| Compound | Symmetry | Case | Method | Remark | Result |
|---|---|---|---|---|---|
| freestanding (100)-oriented HfO2 thin film 6 cation layers thick, cut from the ferroelectric orthorhombic Pca2_1 phase | - | polar axis c, with 2 × (O replaced by NH) on each face per 25 Å² cell | PBEsol on r2SCAN+rVV10 geometries | not checked against measurements; sensitive to the arrangement of H | unsigned vacuum potential jump ΔV_vac between opposite faces 0.00 eV |
| flake-C13 adsorbed on Mo(110) | - | flake-C13: three fused rings of six bare carbon atoms, around one that they share | optB88-vdW//rev-vdW-DF2 | the same calculation in rev-vdW-DF2 missed its lab check | ΔEf [CH4(g)/H2(g) reference] 17.36 eV |
| adsorbate-free Ir (111) facet | - | Si atom (bonded to O and 3 C) of intact adsorbed SiMe3(OMe), coverage 0.98 per nm² | RPBE ΔSCF on r2SCAN+rVV10 geometries | its lab check passed, but had no case like this | BE(Si 2p3/2) relative to the Fermi edge with single-line experimental calibration 100.79 eV |
| wurtzite (B4) ZnO with a bare (10-10) surface | - | surface O atom (bonded to 3 Zn, and to Mo of the adsorbate; 0.1 Å above the adsorbate-free surface's top heavy atom; O-Zn 2.08 to 2.12 Å, O-adsorbate Mo 1.96 Å) beside the adsorbed product of the step MoO2Cl2 → MoO2Cl* + Cl*, coverage 0.75 per nm² | PBEsol ΔSCF on r2SCAN+rVV10 geometries | its lab check passed, but had no case like this; the product may have lower forms | binding energy Eb of the oxygen 1s level with respect to the vacuum level of the surface without adsorbates (calibrated to one measured line) 536.29 eV; ΔEB(O 1s) relative to the substrate line 0.67 eV |
| free-standing monolayer MoS2 (2H) under 2% biaxial compression | - | - | HSE06 | such values missed their lab check | vacuum-referenced valence band maximum -6.28 eV |
| the reaction TaBr5(g) + 7/3 [AlCl3]2(g) + 7 H2(g) → Al3Ta(s) + 5/3 AlBr3(g) + 14 HCl(g) | - | - | CCSD(T) with measured sublimation enthalpies and rev-vdW-DF2's formation energy of the solid | - | reaction enthalpy at 298 K 14.70 eV |
| amorphous In-Ga-Zn-O (In:Ga:Zn = 2:1:1) | - | O atom (of those within 4 Å) whose 1s level changes most at an O vacancy (charge 0) | r2SCAN with a full core hole | such values missed their lab check; a learned potential made the glass; some sites may ionize in a larger cell; some sites include a lasting rearrangement of the glass | mean shift of the O K-edge absorption onset relative to the same atom in the defect-free structure (16 sites) -0.30 eV; shift of the O K-edge absorption threshold with respect to the same atom in the absence of the defect, minimum across 16 sites -1.14 eV; highest value over 16 sites of the oxygen K-edge X-ray absorption onset shift, referenced to the same atom without the defect 0.25 eV; 1σ spread in the O K-edge onset shift across 16 sites 0.32 eV; O K-edge XAS onset shift vs. the same atom without the defect (mean of the 3 sites with 2 In and 1 Ga nearest neighbors) -0.36 eV; O K-edge XAS onset shift vs. the same atom without the defect (mean of the 4 sites with 2 In and 1 Zn nearest neighbors) -0.64 eV |
| initially bare cubic TaN(100), after replacing 2.6 N per nm² by O | - | 0.77 nm² cell | r2SCAN+rVV10 | a rebuilt layer, which a real surface needn't reach; from a provisional projection; r2SCAN+rVV10's magnetism here may be an artefact; the starting surface has a lower form | mean ICOHP of the intact Ta–N back bonds before modification, for surface Ta bonded to 1 O of the added atoms -3.91 eV; ⟨ICOHP⟩ of intact Ta–N backbonds, after modification, surface Ta with 1 added O -3.81 eV |
| non-crystalline SiO2 with 4.1 surface OH groups per square nanometer | - | reaction [C4H9O3P]H* + MoO2Cl2 → [C4H9O3P]MoO2Cl* + HCl at a full inhibitor layer of butylphosphonic acid (bound by BuPO3H2 + OH* → PC4H10O3* + H2O; 3.4 per nm²), less one molecule per cell,, 1.45 nm² cell, gas at 10 Pa | transition-state theory on HSE06-D3(BJ)//r2SCAN+rVV10 | not checked against measurements; a chelated product may be lower; one patch of a glass that a learned potential made; the slab has a lower form; with estimated vibrations | common logarithm of the net per-site reaction rate in s⁻¹ at 250 °C, competition from other reactions ignored 4.2; common logarithm of the net per-site reaction rate in s⁻¹ at 400 °C, competition from other reactions ignored 4.0; common logarithm of the net per-site reaction rate in s⁻¹ at 550 °C, competition from other reactions ignored 3.7 |
| indium gallium oxide (amorphous, 3 In per 1 Ga) | - | Ga atom (bonded to 4 O at 1.83 to 1.88 Å) (the lower in coupling of 2 such), defect-free, quenched sample 2 | r2SCAN | such values missed their lab check; a learned potential made the glass | C_Q (e²qQ/h) of ⁷¹Ga 6.3 MHz; electric field gradient asymmetry parameter 0.87 |
| α-gallium mononitride | - | point defect N(i), charge +2, spin 1/2, about C1 symmetry, nucleus: Ga with 4 N at 1.88 to 2.05 Å, 2.7 Å from the atom with the most spin | r2SCAN on HSE06 geometries | the isotropic part lacks core polarization; in a test radical the isotropic part was over 25% off the all-electron value | isotropic hf interaction constant a of ⁶⁹Ga 90.1 MHz; Ga-69 dipolar hyperfine constant A_dip (A∥ = A_iso + 2A_dip) 20.9 MHz |
| (21-32) twin boundary in A3 Ru | - | - | PBEsol | the same calculation in r2SCAN missed its lab check | EGB 2.179 J m⁻² |
| indium zinc oxide (amorphous, 1 In per 5 Zn) | - | In atom (with a share of the trapped electrons; neighbours O at 2.10, 2.21 and 2.23 Å; nearest metal Zn at 2.60 Å; 4.26 Å from the defect) at interstitial H (charge -1; as a hydroxyl; nearest metals Zn at 2.3 Å, Zn at 2.3 Å, Zn at 2.6 Å, Zn at 2.7 Å and Zn at 2.9 Å) | LAK ΔSCF on r2SCAN geometries | not checked against measurements; a learned potential made the glass; it may ionize in a larger cell; metals trap two of the electrons, and in HSE06 such forms are almost never as stable as charge +1; without the cell's charged background, about 0.2 eV higher per unit of positive charge | EB(In 3d) − ⟨EB(In 3d, defect-free film)⟩ -0.77 eV |
| isolated system of one neutral aluminum atom and one neutral zinc atom | - | lowest electronic state found, relative to the separate atoms | scalar-relativistic r2SCAN | not checked against measurements | potential energy of interaction with the atoms 0.5 Å apart 768.6 eV; potential energy of interaction with the atoms 0.6 Å apart 449.0 eV; potential energy of interaction with the atoms 0.7 Å apart 269.2 eV; potential energy of interaction with the atoms 0.8 Å apart 158.1 eV; potential energy of interaction with the atoms 0.9 Å apart 94.97 eV; potential energy of interaction with the atoms 1 Å apart 59.30 eV |
| initially clean m-ZrO2(-111) after O → 2 F exchange at 3.0 O sites per nm² | - | 1.33 nm² cell | r2SCAN+rVV10 | - | number of broken back bonds per cell 0.0 |
| 0°-aligned WSe2 bilayer undergoing interlayer slip from AbA-BcB to AbA-CaC stacking | - | at -2% biaxial strain, sites lettered from the bottom, anions in capitals | optB86b-vdW | the same calculation in r2SCAN+rVV10 missed its lab check; sensitive to the choice of valence shells | domain wall width w_shear (FK model) 4.55 nm |
| an extra Cu atom in amorphous SiOCN with 11% H | - | charge +1, mean over cells | PBEsol on r2SCAN geometries | not checked against measurements; the glass is a bond-switching model | migration energy barrier to a distance of 10 Å, referenced to the lowest site 1.38 eV |
| amorphous InGaZnO4 | - | O atom (bonded to 1 In and 3 Zn; 2.71 Å from the defect) at an O vacancy holding one H (charge +1; as H on metal; the missing O was bonded to 2 Ga and 1 Zn; nearest metals Zn at 2.2 Å, Ga at 2.2 Å, Ga at 2.4 Å, Zn at 2.8 Å and Ga at 3.2 Å) | HSE06 on r2SCAN geometries | such values missed their lab check; a learned potential made the glass | nuclear quadrupole coupling constant C_Q of ¹⁷O -2.96 MHz |
| β-Ga2O3 | C2/m | Fe on Ga's site next to interstitial H, charge +1, at a 6-fold site of Ga, Cs symmetry, atom: the defect's H, with 1 O as neighbours | r2SCAN | - | single-atom spring constant k_max along the stiffest direction with all other atoms clamped 15.2 eV/Å²; second-largest eigenvalue of the single-atom Hessian (all other atoms frozen) 6.93 eV/Å²; minimum principal value of the onsite force-constant tensor Φii (all other atoms clamped) 6.34 eV/Å²; harmonic zero-point energy difference (H minus D) 83 meV |
| gaseous TeH(SH) | - | name: hydrido(sulfanyl)tellurium | ωB97X-D3(BJ) | - | harmonic vibrational frequency of mode 1 of 6 (ascending order) 376 cm^-1; harmonic vibrational frequency of mode 2 of 6 (ascending order) 393 cm^-1; harmonic vibrational frequency of mode 3 of 6 (ascending order) 686 cm^-1; harmonic vibrational frequency of mode 4 of 6 (ascending order) 818 cm^-1; harmonic vibrational frequency of mode 5 of 6 (ascending order) 2175 cm^-1; harmonic vibrational frequency of mode 6 of 6 (ascending order) 2748 cm^-1 |
| reaction Al(CH3CH(CH2)CH3)2(hfac)* → Al(CH3CH(CH2)CH3)(hfac)* + CH3CH(CH2)CH3* on Al-terminated θ-CuAl2(001) | - | hfac: hexafluoroacetylacetonate | RPBE//rev-vdW-DF2 | further bonds break past the saddle | forward barrier Ea,fwd, referenced to the adsorbed reactant 0.42 eV; transition-state energy relative to the gas-phase reactant -0.01 eV |
| the gas-phase ion-pair formation e⁻ + InEt → In⁺ + C2H5⁻ + e⁻ | - | - | CCSD(T)//ωB97X-D3(BJ) | not checked against measurements | thermochemical reaction threshold ΔE(0 K) 7.93 eV |
| isolated system of one neutral oxygen atom and one neutral cesium atom | - | lowest electronic state found, relative to the separate atoms | scalar-relativistic CCSD(T) | not checked against measurements | potential energy of interaction with the atoms 1.8 Å apart -1.496 eV; potential energy of interaction with the atoms 2 Å apart -2.583 eV |
| an extra Mg atom in amorphous LaAlO3 | - | charge 0, mean over cells' lowest sites | PBEsol on r2SCAN geometries | not checked against measurements; a learned potential made the glass; charge or spin leaves the guest in some cells | solution energy with bulk magnesium as the reference state 0.63 eV; solution energy referenced to the isolated Mg atom -1.08 eV |
| bare (110) face of tungsten | - | dichlorobis(cyclopentadienyl)hafnium adsorbed on a full inhibitor layer of butanethiol (bound by BuSH → C4H9* + S* + ½ H2; 2.7 per nm²), less one molecule per cell,, 1.48 nm² cell | transition-state theory on rev-vdW-DF2//r2SCAN+rVV10 | not checked against measurements; the inhibitors move aside, over an unknown barrier; with estimated vibrations | Arrhenius E_des for intact molecular desorption at 250 °C 0.89 eV; common logarithm of k_des in s⁻¹ for the molecularly adsorbed species leaving intact at 150 °C 8.1; common logarithm of k_des in s⁻¹ for the molecularly adsorbed species leaving intact at 250 °C 10.2; common logarithm of k_des in s⁻¹ for the molecularly adsorbed species leaving intact at 350 °C 11.6 |
| Y3Zn11 | Immm | r2SCAN structure, axes a < b < c | HSE06 | - | ballistic conductance per unit area across the (111) plane 0.532 ×10¹⁵ S/m² |
| CoSn | P6/mmm | slip on (01-10) with slip vector [0001], between atomic planes 1.51 Å apart | r2SCAN | not checked against measurements; an electronic state is unsure; a lower, probably false magnetic state was set aside | unstable stacking-fault energy, relaxed only along the normal 1793 mJ/m²; fractional slip displacement at the energy maximum, relaxed only along the plane normal 0.5 |
| *CHNH → *HCN + *H on the Hf/N-terminated HfN(100) facet | - | - | harmonic transition-state theory on r2SCAN+rVV10//rev-vdW-DF2 | the same calculation in rev-vdW-DF2 missed its lab check on barriers; the program warned about an electronic state | log10 of the rate constant of the forward reaction in s⁻¹ at 200 °C 0.8; log10 of the rate constant of the forward reaction in s⁻¹ at 300 °C 3.0; log10 of the rate constant of the forward reaction in s⁻¹ at 400 °C 4.5; log10 of the backward rate constant in site⁻¹ s⁻¹ at 300 °C and unit coverages -0.1 |
| rock salt AlN with Lu on 16.7% of the cation sites | - | stress-free, one quasi-random Al40Lu8N48 cell | r2SCAN+rVV10 | - | average Bader charge of Al 2.53 e; average Bader charge of Lu 1.94 e; average Bader charge of N -2.43 e |
| a regular Si-Si bond near the interface of SiO2 on Si(001) (model 3) | - | 1.6 Å into the Si from interface 1, total charge 0, reaction: Si-Si + HF → Si-F + H-Si | HSE06 + transition-state theory with a kT/h prefactor | one path at one site in one model; an end point may not be fully relaxed; not checked against measurements | log10(kf/s⁻¹) with zero-point energy correction at 125 °C -9.3; log10(kf/s⁻¹) with zero-point energy correction at 400 °C 0.0; log10 kr (s⁻¹, ZPE-corrected, T = 125 °C) -11.8; log10 kr (s⁻¹, ZPE-corrected, T = 400 °C) -1.4 |
| zirconium disilicide (1 3 1) | Cmcm | outer planes as cut: Si2/ZrSi/Si/Zr at depths of 0.0/0.2/2.1/2.2 Å, axes: 3.7 × 14.8 × 3.7 Å | RPBE//rev-vdW-DF2 | not checked against measurements | specific surface energy (at mid-range chemical potentials) 1.81 J m⁻² |
| wurtzite AlN(0001) sandwiched between short-circuited Ti-terminated TiB2(0001) electrodes | - | 8 cation planes thick, AlB2-type TiB2 strained to fit the film, abrupt single-domain model | self-consistent HSE06 on r2SCAN+rVV10 geometries | not checked against measurements; a hybrid is unreliable in the metal | out-of-plane electric field in the film (negative when opposite to the polarization) 11.3 MV/cm |